{"formula": "ZrNb3Se8", "sg": "R-3m, No. 166", "case": "(0001) plane strained biaxially by +1.2%", "xc": "GFN1-xTB (tight binding)", "remark": "doubtful: it relaxed to a cell whose proportions differ from the given one's by over 8%", "cell volume per atom [Å^3/atom]": 19.6}
{"formula": "ordered Hf0.25Ti0.75O2", "sg": "C222, No. 21", "xc": "MACE-MPA-0 (machine-learned potential)", "cell volume per atom [Å^3/atom]": 12.4}
{"formula": "Ru2Ir9Co", "sg": "P4/mmm", "case": "+0.5% biaxial strain in the (100) plane", "xc": "optPBE-vdW", "density of states N(E) averaged over approximately EF ± 0.4 eV [states/eV per atom]": 1.013, "spin polarization around the Fermi energy [%]": -0.70}
{"formula": "CaLiGa3", "sg": "I-4m2, No. 119", "case": "in the unit cell of CaZnGa3", "xc": "LDA", "density of states N(E) averaged over approximately EF ± 0.2 eV [states/eV per atom]": 0.346}
{"formula": "Mg3Pb3Cu4In4", "sg": "Cm, No. 8", "case": "ordered Cm structure with 38% unlike-atom pairs", "xc": "r2SCAN", "density of states N(E) averaged over approximately EF ± 0.4 eV [states/eV per atom]": 0.329}
{"formula": "ZrCoCu4", "sg": "F-43m, No. 216", "xc": "PBEsol", "formation enthalpy [eV atom⁻¹]": -0.07}
{"formula": "TaAu2", "sg": "Immm, No. 71", "xc": "LAK", "density of states N(E) averaged over approximately EF ± 0.2 eV [states/eV per atom]": 0.341, "average electron speed at the Fermi level [10⁵ m/s]": 5.366}
{"formula": "PtS", "sg": "P42/mmc", "case": "-0.75% biaxial strain in the (001) plane", "xc": "GW (G₀W₀@PBE)", "computed minimum vertical band gap [eV]": 1.156, "lab value": "unstrained PtS (tetragonal, B17, P42/mmc): optical gap 0.8 eV (polycrystal)"}
{"formula": "Pb2GaO3Br", "sg": "P4/nmm, No. 129", "case": "pressure: 9 GPa", "xc": "PBEsol", "electron band mass [m₀]": 0.30}
{"formula": "Sc6IrCo5", "sg": "Cmmm, No. 65", "xc": "r2SCAN", "remark": "doubtful", "minimum optical phonon frequency ω_min at the Γ point (imaginary modes negative) [cm-1]": 109.7}
{"formula": "cubic potassium hexachlorostannate", "sg": "Fm-3m, No. 225", "xc": "LAK", "remark": "doubtful", "direction-averaged hole mass mh (harmonic mean) [m₀]": 1.380}
{"formula": "NaAgSe", "sg": "Cmme, No. 67", "xc": "N12", "cell volume per atom [Å^3/atom]": 27.1}